Simulation summary

orthorhombic AsCa₃N [Pnma] by G0W0 with spin-orbit coupling => calculated VBM–CBM gap 2.07 eV
Cu2GaS3 [Cc] by r2SCAN+rVV10 => calculated VBM–CBM gap 0.00 eV